{"compound": "NaO₅RbTi₂", "space_group": "No. 8", "method": "r2SCAN+rVV10", "bulk modulus B0 [GPa]": 67}
{"compound": "Ni₂Sc₂Si₃Ti", "space_group": "No. 63", "method": "PBE", "bulk modulus B0 [GPa]": 132}
{"compound": "AuNi₄Y", "space_group": "No. 216", "system": "non-spin-polarized", "method": "r²SCAN", "bulk modulus B0 [GPa]": 164}
{"compound": "HfNbGaC", "space_group": "R3m", "method": "r²SCAN", "bulk modulus B0 [GPa]": 166}
{"compound": "monoclinic lutetium oxide", "space_group": "No. 12", "method": "PBE", "bulk modulus B0 [GPa]": 154, "lab value": "Lu2O3 (Ia-3): bulk modulus 139 GPa (293 K)"}
{"compound": "CsCuHg2I6", "space_group": "P21", "method": "r2SCAN+rVV10", "bulk modulus B0 [GPa]": 13}
{"compound": "Au₂Hg₃S₄", "space_group": "No. 23", "system": "non-spin-polarized", "method": "r2SCAN+rVV10", "bulk modulus B0 [GPa]": 38}
{"compound": "Li2MnNi4In3", "space_group": "R3m", "method": "r²SCAN", "bulk modulus B0 [GPa]": 102}
{"compound": "B₂Re₆Si", "space_group": "No. 60", "method": "r²SCAN", "bulk modulus B0 [GPa]": 370}
{"compound": "C₄TiV₃", "space_group": "No. 139", "method": "r²SCAN", "bulk modulus B0 [GPa]": 306}
{"compound": "RuSc₂Zn₅", "space_group": "No. 224", "method": "r²SCAN", "bulk modulus B0 [GPa]": 110}
{"compound": "HI₂Na", "space_group": "No. 166", "method": "PBE", "bulk modulus B0 [GPa]": 10}
{"compound": "CrMoO₇Sr", "space_group": "No. 39", "method": "r²SCAN", "bulk modulus B0 [GPa]": 22}
{"compound": "Ga₄Hf₅Pb", "space_group": "No. 63", "method": "r²SCAN", "bulk modulus B0 [GPa]": 124}
{"compound": "GaRe₂", "space_group": "No. 139", "method": "PBE", "bulk modulus B0 [GPa]": 250}
{"compound": "InLuZn", "space_group": "No. 186", "method": "r²SCAN", "bulk modulus B0 [GPa]": 75}
{"compound": "F₄HoRb", "space_group": "No. 191", "method": "r2SCAN+rVV10", "bulk modulus B0 [GPa]": 49}
{"compound": "B₄LuW", "space_group": "No. 65", "method": "r²SCAN", "bulk modulus B0 [GPa]": 235}
{"compound": "Au₈MgSb", "space_group": "No. 83", "method": "r2SCAN+rVV10", "bulk modulus B0 [GPa]": 137}
{"compound": "AsMnTe", "space_group": "No. 14", "method": "r²SCAN", "bulk modulus B0 [GPa]": 58}
{"compound": "MgPtTeO6", "space_group": "P312", "method": "r2SCAN+rVV10", "bulk modulus B0 [GPa]": 70}
{"compound": "Be₂CaGe₂Rh₄", "space_group": "No. 139", "method": "r²SCAN", "bulk modulus B0 [GPa]": 139}
{"compound": "Lu₂O₅Re", "space_group": "No. 12", "method": "r²SCAN", "bulk modulus B0 [GPa]": 182}
{"compound": "barium zirconium borate (BaZr(BO₃)₂)", "space_group": "No. 148", "method": "r2SCAN+rVV10", "bulk modulus B0 [GPa]": 102}
{"compound": "Al₃F₁₃Rb₂Tl₂", "space_group": "No. 10", "method": "r2SCAN+rVV10", "bulk modulus B0 [GPa]": 32}
{"compound": "cubic perovskite CsF₃Hg", "method": "r²SCAN", "bulk modulus B0 [GPa]": 60}
{"compound": "FLaN", "space_group": "No. 12", "method": "r2SCAN+rVV10", "bulk modulus B0 [GPa]": 119}
{"compound": "Pt2RhGa", "space_group": "I4/mmm", "system": "no spin", "method": "r²SCAN", "bulk modulus B0 [GPa]": 233}
{"compound": "MgB", "space_group": "P63/mmc", "method": "r²SCAN", "bulk modulus B0 [GPa]": 95}
{"compound": "B₃C₃La", "space_group": "No. 223", "method": "PBE", "bulk modulus B0 [GPa]": 248}
{"compound": "K₃Nb₃O₁₄V₂", "space_group": "No. 164", "method": "r2SCAN+rVV10", "bulk modulus B0 [GPa]": 57}
{"compound": "AlPtSc", "space_group": "No. 62", "method": "r²SCAN", "bulk modulus B0 [GPa]": 136}